crystal	symmetry	method	result
SnRhHfLi	F$\bar{4}$3m	LDA	CBM effective mass 2.55 m_0
NiCu$_{2}$Ir$_{2}$	C2/m	PET-OMat-S (machine-learned potential)	modulus of rigidity (Hill average) 101.3 GPa; Hill-averaged Young's modulus 262.9 GPa; Poisson's ratio from the Hill-averaged bulk and shear moduli 0.298; longitudinal sound velocity v$_{l}$ (polycrystalline) 4.916 km s⁻¹; transverse sound velocity v$_{t}$ of the polycrystalline aggregate 2.638 km s⁻¹; Θ$_{D}$ (elastic) 372.9 K